Calculated properties

- Sc2SiBSe (P-6m2), spin-orbit: if heavy: r2SCAN resistivity at 300 K of a square wire 8 nm wide in r2SCAN, with any correction for spin-orbit coupling 21.8 μΩ cm
- Sc2ON (P4/nmm), spin-orbit: if heavy: r2SCAN resistivity at 300 K of a square wire 8 nm wide in r2SCAN, with any correction for spin-orbit coupling 24.8 μΩ cm
- Ti3B4N (R-3m, #166), spin-orbit: if heavy: r2SCAN resistivity at 300 K of a square wire 8 nm wide in r2SCAN, with any correction for spin-orbit coupling 31.6 μΩ cm
- TiAlSi (Cmcm), spin-orbit: if heavy: r2SCAN resistivity at 300 K of a square wire 8 nm wide in r2SCAN, with any correction for spin-orbit coupling 18.4 μΩ cm
- Ni2GaAl2 intermetallic (P3m1, #156), spin-orbit: if heavy: r2SCAN resistivity at 300 K of a square wire 8 nm wide in r2SCAN, with any correction for spin-orbit coupling 19.2 μΩ cm
- Fe7CoAl2Si6 (iron cobalt aluminum silicide) (R-3m, #166), spin-orbit: if heavy: r2SCAN resistivity at 300 K of a square wire 8 nm wide in r2SCAN, with any correction for spin-orbit coupling 31.7 μΩ cm
- Y4GaSe3 (yttrium gallium selenide) (Cmcm, #63), spin-orbit: if heavy: r2SCAN resistivity at 300 K of a square wire 8 nm wide in r2SCAN, with any correction for spin-orbit coupling 54.1 μΩ cm
- Na3CaLaN (sodium calcium lanthanum nitride) (P3m1, #156), spin-orbit: if heavy: r2SCAN resistivity at 300 K of a square wire 8 nm wide in r2SCAN, with any correction for spin-orbit coupling 66.8 μΩ cm
- Sc4Zr2Si3B3Se3 (P-62m, #189), spin-orbit: if heavy: r2SCAN resistivity at 300 K of a square wire 8 nm wide in r2SCAN, with any correction for spin-orbit coupling 40.3 μΩ cm
- Li2La3Se4 (lithium lanthanum selenide) (R-3m, #166), spin-orbit: if heavy: r2SCAN resistivity at 300 K of a square wire 8 nm wide in r2SCAN, with any correction for spin-orbit coupling 60.1 μΩ cm
- LiSc5Zr3N9 (lithium scandium zirconium nitride) (Imm2, #44), spin-orbit: if heavy: r2SCAN resistivity at 300 K of a square wire 8 nm wide in r2SCAN, with any correction for spin-orbit coupling 34.1 μΩ cm
- Ti3Mo4C7 (titanium molybdenum carbide) (R-3m, #166), spin-orbit: if heavy: r2SCAN resistivity at 300 K of a square wire 8 nm wide in r2SCAN, with any correction for spin-orbit coupling 74.9 μΩ cm
- NiPdP4 (nickel palladium phosphide) (P2/m, #10), spin-orbit: if heavy: r2SCAN resistivity at 300 K of a square wire 8 nm wide in r2SCAN, with any correction for spin-orbit coupling 46.5 μΩ cm
- K3Tc4O12 (potassium technetium oxide) (Im-3m, #229), spin-orbit: if heavy: r2SCAN resistivity at 300 K of a square wire 8 nm wide in r2SCAN, with any correction for spin-orbit coupling 12.5 μΩ cm
- LiCu2O3 (lithium copper oxide) (Pmmn, #59), spin-orbit: if heavy: r2SCAN resistivity at 300 K of a square wire 8 nm wide in r2SCAN, with any correction for spin-orbit coupling 7.6 μΩ cm
- CaCo2Si2 (calcium cobalt silicide) (I4/mmm, #139), spin-orbit: if heavy: r2SCAN resistivity at 300 K of a square wire 8 nm wide in r2SCAN, with any correction for spin-orbit coupling 21.3 μΩ cm
- Y4NiN3 (yttrium nickel nitride) (Cmcm, #63), spin-orbit: if heavy: r2SCAN resistivity at 300 K of a square wire 8 nm wide in r2SCAN, with any correction for spin-orbit coupling 30.8 μΩ cm
- SrGa2 (P6/mmm), spin-orbit: if heavy: r2SCAN resistivity at 300 K of a square wire 8 nm wide in r2SCAN, with any correction for spin-orbit coupling 39.1 μΩ cm
- CaCu2Al intermetallic (R-3m, #166): r2SCAN resistivity at 300 K of a square wire 8 nm wide in r2SCAN, with any correction for spin-orbit coupling 10.6 μΩ cm, Drude lifetime of the electrons at 300 K in r2SCAN, with any correction for spin-orbit coupling 17.6 fs, phonon-limited resistivity at 77 K by Ziman's formula in r2SCAN, with any correction for spin-orbit coupling 1.03 μΩ cm, plasma energy in r2SCAN, with any correction for spin-orbit coupling 6.49 eV, rise of the phonon-limited resistivity with temperature at 300 K in r2SCAN, with any correction for spin-orbit coupling 0.366 % per K, ratio of the highest to the lowest resistivity by direction in r2SCAN, with any correction for spin-orbit coupling 4.84
- NbVTc2 intermetallic (Fm-3m, #225), spin-orbit: if heavy: r2SCAN resistivity at 300 K of a square wire 8 nm wide in r2SCAN, with any correction for spin-orbit coupling 31.2 μΩ cm
- Zr3BeB5 (P-6m2), spin-orbit: if heavy: r2SCAN resistivity at 300 K of a square wire 8 nm wide in r2SCAN, with any correction for spin-orbit coupling 21.8 μΩ cm
- B1 ScSe: r2SCAN resistivity at 300 K of a square wire 8 nm wide in r2SCAN, with any correction for spin-orbit coupling 62.6 μΩ cm, Drude lifetime of the electrons at 300 K in r2SCAN, with any correction for spin-orbit coupling 2.4 fs, phonon-limited resistivity at 77 K by Ziman's formula 11.58 μΩ cm, plasma energy in r2SCAN, with any correction for spin-orbit coupling 6.01 eV, rise of the phonon-limited resistivity with temperature at 300 K in r2SCAN, with any correction for spin-orbit coupling 0.345 % per K, ratio of the highest to the lowest resistivity by direction in r2SCAN, with any correction for spin-orbit coupling 1.00
- CaLaGa4 intermetallic (P6/mmm, #191), spin-orbit: if heavy: r2SCAN resistivity at 300 K of a square wire 8 nm wide in r2SCAN, with any correction for spin-orbit coupling 67.3 μΩ cm
- Nb2AlC MAX phase, spin-orbit: if heavy: r2SCAN resistivity at 300 K of a square wire 8 nm wide in r2SCAN, with any correction for spin-orbit coupling 20.5 μΩ cm